First-principles data

(0001)-oriented wurtzite-phase ZnO, surface-hydroxylated to 5.6 bridging OH groups/nm², surface Zn atom (bonded to 3 O, and to O of the adsorbate; 1.3 Å below the adsorbate-free surface's top heavy atom) beside intact adsorbed CO, at a coverage of 0.92/nm² by HSE06 ΔSCF on r2SCAN+rVV10 geometries (remark: the slab has an unscreened polarization field; the slab's own field lowers the top's lines by roughly 0.2 eV against the substrate's; a bond of the surface opens) => ΔE_B(Zn 2p3/2) relative to the substrate line 0.39 eV